Computed values

- cubic CsH (Pm-3m): G0W0@HSE06 minimum direct G0W0 band gap (HSE06 starting point) 5.14 eV, Eg^dir − Eg (HSE06+G0W0) 0.00 eV [lab value: CsH (Fm-3m): band gap = 4.4 eV (at zero pressure)]
- CdSb2O6 (P63/mcm): PBEsol ΔHf -1.38 eV/atom